First-principles data

| crystal | symmetry | method | near-Fermi-level density of states (DOS, window half-width ≈ 0.4 eV) [states/eV per atom] |
|---|---|---|---|
| Cu3SbSe4 | P-43m | r2SCAN+SOC | 0.396 |